Calculated properties

We ran r²SCAN+rVV10 on Hg2Al2Te5 (C2) and found that its bulk modulus B0 is 33 GPa.
When Sn4Al7Mg4Na15O30 (P1) is calculated with r2SCAN, the theoretical bandgap energy is 0.32 eV.
When Be7Cd31Tl2S40 (P1) is calculated with r²SCANh, the mean atomic volume is 23.1 Å³/atom.
When Pt2CaCs2 (Ibam) is calculated with r²SCAN+rVV10, the mass density is 6.34 g/cm^3, the energy relative to the most stable decomposition products is 368 meV per atom and the cohesive energy (E_coh) is 3.42 eV atom⁻¹.
We ran r²SCAN+rVV10 on the (0 0 1) face of Ir2Cs2P2Cl (I4/mmm) (terminated at a different atomic plane) and found that its surface energy per unit area is 0.83 J/m².
We ran r2SCAN on the (1 3 0) face of monoclinic gallium(III) sulfide and found that its surface energy per unit area is 0.55 J/m².
When TiRhGdO5 (Pbam) is calculated with r²SCAN+U (remark: the magnetic order is undecided), the magnetic moment is 0.00 μB per atom.
When the (0001) face of V2AsTe3I (P3m1) is calculated with r²SCAN+D4, the surface energy per unit area is 0.11 J/m².